Calculated properties

compound  space group  functional  computed smallest direct gap [eV]
Pb2Cd2SnS5  I4mm, No. 107  HSE06  1.013